Computed values

Formula  Case  Method  Remark  ¹⁷O A_iso [MHz]  ¹⁷O anisotropic hfi parameter (A∥ − a)/2 [MHz]
α-Al2O3  Ga-Cl pair (GaAl–ClO), charge +2, spin 1/2, about C1 symmetry, nucleus: O with 4 Al at 1.90 to 2.10 Å, 2.34 Å from the atom with the most spin  r2SCAN on HSE06 geometries  in a test radical the isotropic part was over 25% off the all-electron value  -53.0  -52.2